Simulation summary

* gas-phase DEA reaction WH2 + e⁻ → WH + H⁻: ωB97M-V//ωB97X-D3(BJ) (remark: not checked against measurements) thermochemical threshold energy at 0 K 2.15 eV
* electron-attachment-induced H2O loss from gas-phase AlH(OH2) giving AlH⁻: CCSD(T)//ωB97X-D3(BJ) (remark: not checked against measurements; a structure keeps a stray imaginary mode) thermochemical threshold energy at 0 K 0.16 eV
* gas-phase PH3⁺ formation via e⁻ + AuCl(PH3) → AuCl + PH3⁺ + 2e⁻: ωB97M-V//ωB97X-D3(BJ) (remark: not checked against measurements) thermochemical threshold energy at 0 K 12.11 eV
* electron-attachment-induced OH loss from gas-phase IrO2(OH) giving IrO2⁻: r²SCAN-D4//ωB97X-D3(BJ) (remark: not checked against measurements) thermochemical threshold energy at 0 K 0.36 eV
* gas-phase dissociative electron attachment e⁻ + TiMeF2 → TiMeF⁻ + F: ωB97M-V//ωB97X-D3(BJ) (remark: not checked against measurements) thermochemical threshold energy at 0 K 5.68 eV
* gas-phase dissociative electron attachment e⁻ + SiH2Ph → SiHPh⁻ + H: CCSD(T)//ωB97X-D3(BJ) (remark: not checked against measurements) thermochemical threshold energy at 0 K 1.65 eV
* gas-phase DEA reaction AlF2(NH2) + e⁻ → AlF(NH2) + F⁻: PBE0-D3(BJ)//ωB97X-D3(BJ) (remark: not checked against measurements) thermochemical threshold energy at 0 K 3.29 eV
* gas-phase ion-pair formation e⁻ + SiCpMe → SiMe⁺ + Cp⁻ + e⁻: r²SCAN-D4//ωB97X-D3(BJ) (remark: not checked against measurements) thermochemical threshold energy at 0 K 8.40 eV